formula & symmetry & theory & electron effective mass [m_e] \\
\hline
C4H10CuIN2 & C2/m & r2SCAN+rVV10 & 0.65 \\
Ag$_{2}$Bi$_{2}$O$_{2}$SeS & P4mm & DFT-r2SCAN & 0.26 \\
double perovskite La$_{2}$NiPtO$_{6}$ & - & r2SCAN+U & 1.90 \\
Rb2Nb3O5Cl7 & C2/c & DFT-r2SCAN & 16.00 \\
NiFe(PO4)2 & P21/m & r2SCAN+U & 1.90 \\
CrTiF6 & C2/m & r2SCAN+U & 1.40 \\
KFe(SO$_{5}$)(SO$_{4}$) & P2$_{1}$/m & r2SCAN+U & 20.00 \\
cesium thallium thorium chloride CsTlThCl$_{6}$ & P$\bar{3}$1c & r2SCAN+rVV10 & 1.30 \\
CsZnScTe$_{2}$Se & Cmcm & r2SCAN+rVV10 & 0.73 \\
zinc fluoride ZnF$_{6}$ & P$\bar{1}$ & r2SCAN+rVV10 & 1.90 \\
AsOF & Pna2$_{1}$ & r2SCAN+rVV10 & 1.50 \\
lithium zinc hydride Li$_{4}$ZnH$_{6}$ & Cc & DFT-r2SCAN & 1.20 \\
double perovskite Ba$_{2}$CaIrO$_{6}$ & - & DFT-r2SCAN & 1.00 \\
potassium radium tantalum oxide K$_{2}$RaTa$_{2}$O$_{7}$ & I4/mmm & DFT-r2SCAN & 0.49 \\
potassium lithium lead fluoride KLiPbF$_{4}$ & P2$_{1}$/m & DFT-r2SCAN & 1.10 \\
C16H14N2O4S & P-1 & r2SCAN+rVV10 & 14.00 \\